LiCaP in P63/mmc, #194 was studied in HSE, where its calculated minimum direct band gap equals 2.420 eV. Sc2C in R-3m was studied in PET-OMAD-S (machine-learned potential) (remark: without LO-TO splitting), where its top zone-centre optical mode equals 477 1/cm. Zn3Pb3Se5Te in P3m1, #156 was studied in GGA-PBEsol, where its calculated minimum direct band gap equals 1.045 eV. Within GGA-PBEsol, SbFeO3 in Pm, #6 (remark: not the ground state) is found to have a ΔE_f of -1.2 eV per atom. Within HSEsol, MgZr3Pt2CuAl2 in Amm2, #38 is found to have a mean atomic volume of 17 Å³/atom. ZnNbF6 in P312, #149 (under 5 GPa) was studied in r²SCAN, where its mean atomic volume equals 12 Å³/atom. Within r2SCAN+D3(BJ)-ATM, YScO4 in Cm, #8 ((010) in-plane biaxial strain of +1%) is found to have a mean high-frequency relative permittivity of 4.188 and a long-wavelength refractive index n_∞ averaged over polarisation directions of 2.046. BaIr2BAs in I4mm, #107 was studied in PET-OMat-S (machine-learned potential), where its ΔE_f equals -0.6 eV per atom. alpha-VIr (-1% [100] uniaxial strain) was studied in revTPSS (remark: doubtful: the average over energy may be far from the value at the Fermi level itself, and can even change the other way), where its near-Fermi-level density of states (DOS, window half-width ≈ 0.2 eV) equals 0.598 states/eV per atom. SrCa2Mg6Sb6 in P-31m was studied in HSE, where its calculated band gap equals 1.4 eV. Within GGA-PBEsol, CrB-type NbB (sheared by +4.5% between the [001] and [010] axes) is found to have a lowest ω_opt(Γ) (< 0 if imaginary) of 226.9 1/cm. Within PET-OMat-S (machine-learned potential), MnAlSi in I4mm, #107 is found to have a lowest ω_opt(Γ) (< 0 if imaginary) of 291.5 1/cm. AgHfZn4 in P6/mmm, #191 was studied in r²SCAN, where its calculated band gap equals 0.0 eV. MgAg2Cu in I4/mmm, #139 (+2.4% biaxial strain parallel to (110), zero out-of-plane strain) was studied in HSE, where its near-Fermi-level density of states (DOS, window half-width ≈ 0.2 eV) equals 0.255 states/eV per atom, its Fermi velocity averaged over the Fermi surface equals 14.52 10⁵ m/s, its elastic strain energy equals 10.59 meV atom⁻¹ and its mean biaxial stress (tension positive) equals 3.960 GPa. HfNb3Sn2 in Amm2, #38 was studied in HSE, where its near-Fermi-level density of states (DOS, window half-width ≈ 0.2 eV) equals 0.527 states/eV per atom. CsLiTe in P-6m2, #187 was studied in r²SCAN, where its CBM effective mass equals 0.32 m0.